Compound & Space group & Theory & Product of λ and the phonons' mean square energy [meV²] & Logarithmic mean energy of the phonons that couple [meV] \\
\hline
tetragonal Y$_{4}$SiS$_{3}$ & I4/mmm & GGA-PBEsol & 177 & 20.4 \\
orthorhombic lutetium copper silicide (Lu$_{2}$CuSi$_{3}$) & Imm2 & GGA-PBEsol & 177 & 16.6 \\